When tin monosulfide (SnS) (I-4) is calculated with G₀W₀@r²SCAN (with r²SCAN's spin-orbit coupling added), the theoretical minimum direct band gap (G0W0+SOC) is 1.84 eV and the theoretical offset of the smallest direct gap above the band gap in G0W0 with SOC is 0.00 eV.
When VCuSi (P4/nmm) is calculated with DFT-r2SCAN, the V/N is 12.5 Å³ per atom.